- Nb2B3 (Cmcm, orthorhombic), (100) single crystal, in-plane transport perpendicular to [001], fully diffuse surface scattering (p = 0): r2SCAN + a Boltzmann size-effect model (remark: not checked against measurements; its bulk resistivity comes from a calculation that missed its lab check) film resistivity ρ at t = 5 nm, T = 295 K 31.7 μΩ-cm, film resistivity ρ at t = 10 nm, T = 295 K 24.3 μΩ-cm, film resistivity ρ at t = 20 nm, T = 295 K 20.3 μΩ-cm